| formula | system | method | remark | result |
|---|---|---|---|---|
| fluorinated m-ZrO2(-111) at a coverage of 18.0 F atoms nm⁻² | surface Zr atom (bonded to 3 O and 4 F; 2.3 Å below the surface's top heavy atom; one of 3 alike) | PBEsol ΔSCF on r2SCAN+rVV10 geometries | its lab check passed, but had no case like this; the surface is metastable, as it has a lower form; less sure for a transition metal in a compound | EB(Zr 3d5/2) − EB(substrate Zr 3d5/2) 0.84 eV |
| Fe(CO)(NO)⁺ + CO + 2e⁻ channel in electron ionization of gas-phase Fe(CO)2(NO) | - | PBE0-D3(BJ)//ωB97X-D3(BJ) | not checked against measurements; a ground state's spin is unsure | thermochemical threshold at 0 K 8.62 eV |
| Sr(NH2OH)(H2O)7²⁺ (aq) | dodecahedral, singlet, ligand bound by 1 amine N, protonated at O on N; ligand, in any protonation state: hydroxylamine | B3LYP-D4/C-PCM with 12 explicit outer waters | - | average Sr–N(amine) bond length 2.790 Å; d_avg(Sr–OH₂) 2.658 Å; count of donated hydrogen bonds to outer-sphere water 14; number of solute–outer water hydrogen bonds with the solute as acceptor 6 |
| pristine Ru(0001) | O atom (bonded to H and C, and to Ru of the surface; donating an H bond to O) of intact adsorbed hexafluoroacetylacetone (enol), coverage 0.99 × 10¹⁴ cm⁻² | PBEsol ΔSCF on r2SCAN+rVV10 geometries | not checked against measurements | core-level O 1s binding-energy shift (relative to O bonded to H and C in gaseous Hhfac, after adding the adsorbate-free surface's work function) -2.83 eV |
| clean GaN(10-10) surface with an adsorbed Sn_3 cluster | lowest-energy isomer identified, without surface reaction | rev-vdW-DF2 | the same calculation in r2SCAN+rVV10 missed its lab check | −E_form per atom of the adsorbed cluster, relative to isolated adatoms (positive = stable) 0.45 eV; detachment energy of one atom to an isolated adatom 0.82 eV |
| dissociation of WH2F2 into WHF2 and H in the gas phase | - | PBE0-D3(BJ)//ωB97X-D3(BJ) | not checked against measurements; a ground state's spin is unsure | bond dissociation energy (BDE) at 0 K 2.87 eV |
| reaction RhCp(CO)2(g) + 23/12 O2(g) → Rh(s) + 2/3 CpH(g) + 5/3 CO2(g) + 2 CO(g) + 1/2 H2O(g) | - | CCSD(T) with measured sublimation enthalpies | - | heat of reaction at 298 K (ΔH) -7.84 eV |
| electron ionization of gaseous Rh(SiH3)(CO)3 with neutral loss of Rh(SiH3)(CO)2 to leave CO⁺ and 2 free electrons | - | r2SCAN-D4//ωB97X-D3(BJ) | not checked against measurements | thermochemical threshold at 0 K 15.36 eV |
| Si(100)-(2×1), with one NH2 and one H on each dimer, and every NH2 on the same side of the row | reaction N-H* + AlMe3 → N-AlMe2* + CH4 (first ligand exchange), 1.18 nm² cell | r2SCAN+rVV10 | its k-points omit Γ, so the gap may be too wide | lowest unoccupied orbital energy of the slab on the vacuum scale after the step, once any gaseous product has left -2.76 eV |
| H2 adsorbate on the silicon-terminated (111) face of TiSi2 in the C54 structure | - | rev-vdW-DF2 | this method missed its lab check | adsorbate binding energy (negative = attractive) -0.05 eV |
| single cobalt atom on the (111) face of aluminum | - | transition-state theory on PBEsol with r2SCAN+rVV10's prefactor | the same calculation in r2SCAN+rVV10 missed its lab check on barriers; functionals disagree on its spin; the prefactor is assumed, and may be tenfold off; only a scale, as the barrier is under 3 kT | atomic exchange rate per path, adatom with surface atom, at 100 °C 1.9e+11 s⁻¹; atomic exchange rate per path, adatom with surface atom, at 250 °C 4.5e+11 s⁻¹; atomic exchange rate per path, adatom with surface atom, at 400 °C 7.2e+11 s⁻¹ |
| gas-phase dissociative ionization e⁻ + GeH2Ph → GeH2⁺ (as loosely held pieces) + Ph + 2 e⁻ | - | r2SCAN-D4//ωB97X-D3(BJ) | not checked against measurements | thermochemical threshold at 0 K 11.57 eV |
| Zn at the coincidence interface of Ru(0001) with Al-terminated α-Al2O3(0001) | Γ = 1/0.76 atoms/nm², 3:1 interface supercell, twisted by 30°, Al2O3 lattice strained -1.6% and -1.6% | RPBE | not checked against measurements; an idealized interface, with no sites tried inside the Al2O3; the cell's two interfaces act on each other across the thin layer | lowest segregation energy, referenced to a substitutional site in bulk Ru (negative values favour segregation) -0.83 eV |
| lone Cu adatom on 1.5% biaxially compressed Ta(110) | - | transition-state theory on RPBE with r2SCAN+rVV10's prefactor | not checked against measurements | jump rate per path along the easiest diffusion direction at 25 °C 2.9e+07 s⁻¹; jump rate per path along the easiest diffusion direction at 100 °C 2.5e+08 s⁻¹; jump rate per path along the easiest diffusion direction at 250 °C 2.8e+09 s⁻¹; jump rate per path along the easiest diffusion direction at 400 °C 1.1e+10 s⁻¹ |
| asymmetric Σ3 [1-10] tilt grain boundary with (771)/(113) boundary planes in fcc Ag | - | PBEsol + Landauer transport | the same calculation in r2SCAN missed its lab check | area-specific resistance 0.0956 fΩ m²; mean electron reflectivity seen from the (771) grain 9.51 %; mean electron reflectivity seen from the (113) grain 6.09 %; area-normalised Landauer conductance, G/A 0.8164 ×10¹⁵ S/m² |
| bare W(110) surface | tetrakis(dimethylamido)hafnium adsorbed on a full inhibitor layer of acetic acid (bound by AcOH → C2H3O2* + ½ H2; 7.4 per nm²), less one molecule per cell,, slab cell with a surface area of 1.48 nm² | rev-vdW-DF2//r2SCAN+rVV10 | not checked against measurements | non-dissociative adsorption energy (negative if bound) -0.44 eV |